DFT results

r²SCAN+rVV10 run on Rb3Ag4Br9 (space group R-3m) finished: interband contribution to ε_2 at 3 eV = 0.19, interband contribution to ε_2 at 5 eV = 1.9